## CsMgPS4 [P21/m]
r2SCAN+rVV10 results
formation enthalpy: -1.08 eV per atom

## Sc2O2S [P63/mmc]
r2SCAN shifted to the HSE06 gap results
long-wavelength refractive index: 2.36
clamped-ion dielectric permittivity ε(∞): 5.55
n at 589 nm: 2.45
optical anisotropy Δn in the long-wavelength limit: 0.034
birefringence value (Δn) at λ = 589 nm: 0.034
Abbe number V_d: 19

## Nb2CuSr3O9 [#12]
r2SCAN shifted to the HSE06 gap results
direct optical absorption onset E_onset at 1 μm⁻¹: 4.21 eV
calculated absorption edge offset above E_g: 0.29 eV
direct optical absorption onset E_onset at 10 μm⁻¹: 4.73 eV
direct optical absorption coefficient α at λ = 589 nm: 0.00 per μm
ideal solar cell efficiency η (thickness L = 0.5 μm, direct absorption): 0.0 %

## HfTi5C5 [C2/m]
DFT (r2SCAN) results
average Bader volume of Hf: 10.4 Å3
average Bader volume of Ti: 10.0 Å3
average Bader volume of C: 13.4 Å3

## PbNa6Br8 [#225]
r2SCAN+rVV10 results
energy separation between the two highest valence bands: 0.88 eV

## Mn3Nb2Zr [#123]
DFT (r2SCAN) results
V_zz at the Zr nucleus: -7.02 ×10²¹ V/m²
electric field gradient asymmetry η at the zirconium nucleus: 0.00
Zr quadrupolar coupling constant C_Q (absolute value): 29.9 MHz
Zr NQR frequency ν_NQR (highest line): 8.97 MHz
V_zz at the Nb nucleus: 2.91 ×10²¹ V/m²
electric field gradient asymmetry η at the niobium nucleus: 0.00

## ordered BeGe0.5Si0.5As2 [#82]
DFT (r2SCAN) results
shear modulus G: 61.0 GPa
E-modulus: 146 GPa
Poisson's ratio (μ): 0.20
calculated density: 4.49 g/cm³
bulk modulus (K): 80.3 GPa
A_U: 0.29

## CuIr9Fe2 [#123]
r2SCAN+SOC results
magnetocrystalline anisotropy K: 3.72 MJ/m³
magnetocrystalline anisotropy (MCA): 1.9 meV per magnetic atom

## AlCuSc4 [#8]
DFT (r2SCAN) results
elastic tensor component C46: -1.1 GPa

## ordered Mg1.5Zn4.5Al [#71]
DFT (r2SCAN) results
absorptive part of the interband relative permittivity at 0.5 eV: 91
absorptive part of the interband relative permittivity at 0.75 eV: 91
absorptive part of the interband relative permittivity at 1 eV: 61
absorptive part of the interband relative permittivity at 1.25 eV: 42
absorptive part of the interband relative permittivity at 1.5 eV: 37
absorptive part of the interband relative permittivity at 2 eV: 36

## Tl2Pu3TeO12 [P-1]
r2SCAN+U results
Pu 5f orbital occupancy per atom: 4.8
plutonium 5f band centre (filled states only, valence band top at zero): -1.96 eV
Te 5s orbital occupancy per atom: 0.7
tellurium 5s band centre (filled states only, valence band top at zero): -9.39 eV
Te 5p orbital occupancy per atom: 1.2
tellurium 5p band centre (filled states only, valence band top at zero): -5.52 eV

## AgCoF3 [C2/m]
r2SCAN+U results
formation enthalpy: -1.86 eV per atom

## ZnPt4Mg2Si3 [#115]
DFT (r2SCAN) results
average Bader volume of Mg: 6.4 Å3
average Bader volume of Pt: 25.2 Å3
average Bader volume of Zn: 12.0 Å3
average Bader volume of Si: 12.8 Å3

## RuPtAg [P4/nmm]
DFT (r2SCAN) results
absorption cross section per unit volume of a small sphere in water from 400 to 700 nm: 9.7 μm²/μm³
absorption cross section per unit volume of a small sphere in water from 700 to 1350 nm: 2.4 μm²/μm³

## AlGdO3 [#74]
DFT (r2SCAN) results
O 2p orbital occupancy per atom: 5.0
oxygen 2p band centre (filled states only, valence band top at zero): -2.21 eV

## Ag12TeO7 [R-3]
DFT (r2SCAN) results
average Bader volume of Ag: 17.3 Å3
average Bader volume of Te: 8.7 Å3
average Bader volume of O: 11.2 Å3